{"formula": "4H-SiC", "sg": "P63mc", "case": "C on Si's site next to vanadium (V, which isn't a vacancy) on Si's site, 4H polytype, charge -1, spin 1, on the quasi-cubic site of Si and the quasi-cubic site of Si, about C1 symmetry, nucleus: Si with 4 C at 1.83 to 1.90 Å, 3.13 Å from the atom with the most spin", "xc": "HSE", "remark": "the isotropic part lacks core polarization", "isotropic ²⁹Si hyperfine coupling a [MHz]": -18.9, "axial ²⁹Si hyperfine coupling b (A∥ = a + 2b) [MHz]": -0.91}
{"formula": "diamond cubic Si", "sg": "Fd-3m, no. 227", "case": "complex formed by a Se substitutional and an In substitutional, charge 0, spin 1/2, about C3v symmetry, nucleus: Si with 4 Si at 2.35 to 2.36 Å, 3.86 Å from the atom with the most spin, mean of 3 alike", "xc": "DD-PBE0 on HSE06 geometries", "remark": "probably depends on the cell's size; the isotropic part lacks core polarization", "isotropic ²⁹Si hyperfine coupling a [MHz]": -12.3, "axial ²⁹Si hyperfine coupling b (A∥ = a + 2b) [MHz]": -0.67}